First-principles data

[GGA-PBEsol] SrBeSbH (space group P3m1): highest Gamma-point phonon wavenumber of the calculated cell = 1462 cm-1
[HISS] HgZn₂TeSe₂ (space group No. 44): highest Gamma-point phonon wavenumber of the calculated cell = 209.9 cm-1